{"formula": "MgP2", "sg": "P43212", "xc": "r2SCAN + SOC", "undoped conductivity over relaxation time (900 K) [×10¹⁸ per Ω m s]": 0.00041}
{"formula": "AgCd₂GaO₄", "sg": "I4̄2m", "xc": "r2SCAN + SOC", "remark": "The undoped crystal's own electrons and holes change the coefficient by 10 μV/K or more up to 10²⁰ per cm³ at 300 K, up to 10²¹ at 600 K and up to 10²¹ at 900 K, and the second set's often at heavier doping and lower temperature too. Those values, of which some even have their sign reversed, hang on the overlap, and on giving electrons and holes the same relaxation time. r2SCAN can close a real gap. HSE06 gives these bands a gap of 1.07 eV", "undoped conductivity over relaxation time (300 K) [×10¹⁸ per Ω m s]": 1.9, "undoped conductivity over relaxation time (600 K) [×10¹⁸ per Ω m s]": 4.6, "undoped conductivity over relaxation time (900 K) [×10¹⁸ per Ω m s]": 7.9}
{"formula": "SrCuScSe3", "sg": "P21/m", "xc": "r2SCAN + SOC", "remark": "The undoped crystal's own electrons and holes change the coefficient by 10 μV/K or more up to 10¹⁸ per cm³ at 600 K and up to 10¹⁹ at 900 K, and the second set's often at heavier doping and lower temperature too. Those values, of which some even have their sign reversed, hang on the gap, and on giving electrons and holes the same relaxation time. r2SCAN usually makes a gap too narrow. HSE06 gives these bands a gap of 1.27 eV", "undoped conductivity over relaxation time (300 K) [×10¹⁸ per Ω m s]": 1.9e-05, "undoped conductivity over relaxation time (600 K) [×10¹⁸ per Ω m s]": 0.021, "undoped conductivity over relaxation time (900 K) [×10¹⁸ per Ω m s]": 0.24}
{"formula": "MgIn2Te2Se2", "sg": "C2", "xc": "HSE06 + SOC", "undoped conductivity over relaxation time (best conducting, 900 K) [×10¹⁸ per Ω m s]": 0.00010, "undoped conductivity over relaxation time (second, 900 K) [×10¹⁸ per Ω m s]": 5.6e-05, "undoped conductivity over relaxation time (third, 900 K) [×10¹⁸ per Ω m s]": 5.3e-05}